DFT results

BaSrZr2O6 (space group Cmcm, No. 63), +0.8% biaxial strain in the (001) plane by rigid-ion Morse (force field) → energy relative to the unstrained structure 2.135 meV atom⁻¹, average in-plane stress (σxx + σyy)/2 (tensile > 0) 2.941 GPa
Al2AsSb (space group R3m, No. 160), +2% uniaxial strain along [11-20] by r2SCAN → energy relative to the unstrained structure 3.046 meV atom⁻¹, uniaxial stress (tension positive) 1.858 GPa